Compound  Symmetry  Theory  Result
C2 Ge3 Pb2 Si3  R3m, #160  DFT-PBEsol  average volume per atom 19.3 A^3/atom
CdZrO3  Pnma  hybrid DFT (HSE06)  longest O bond length in the first coordination shell 2.396 angstrom
Fe1 Ir4 La2 Sn3  P-4m2, #115  DFT (r2SCAN)  transverse acoustic velocity vT in polycrystalline form 1.754 km s⁻¹; elastic-constant Debye temperature TD 213.4 K
CaSr3Pd  I4mm  r2SCAN+SOC  calculated band gap 0.00 eV